DFT results

compound	method	remark	Nb–H distance in the transition state, breaking bond [angstrom]	imaginary frequency of the transition state (magnitude, rigid slab) [cm-1]	net Bader charge of the adsorbate at the transition state [e]	ΔE_ZPE‡ for the forward reaction [eV]
reaction NbH3Cp2* → NbH2Cp2* + H* on Si-terminated NbSi2(10-12)	rev-vdW-DF2	the surface itself rearranges	2.72	564	-1.16	-0.11